Compound & Space group & Case & Functional & Calculated band gap [eV] \\
\hline
NbW2ReS8 & Pmm2, no. 25 & - & GW (G0W0 from PBE) & 1.1 \\
PbCdSSe & P3m1, no. 156 & lattice fixed to that of PbZnSSe & HSE06@PBE & 0.5 \\
calcite-type GaBO3 & - & - & r2SCAN & 4.5 \\
Sr2TiSnO6 & P4/mmm, no. 123 & - & HSE06 & 3.4 \\